Calculated properties

crystal	method	n_∞	ion-clamped dielectric constant	optical constant n at 589 nm	Δn(λ → ∞)	Δn(589 nm)	Abbe coefficient	experiment
aragonite CaCO3	r2SCAN shifted to the HSE06 gap	1.67	2.77	1.68	0.175	0.183	67	refractive index = 1.632 (aragonite, at 589 nm, mean of principal indices), size of the birefringence = 0.155 (aragonite, at 589 nm, biaxial, gamma minus alpha); CaCO3 (calcite, R-3c): electronic permittivity = 2.182 (along c, extrapolated from visible refractive index, refractive index dispersion)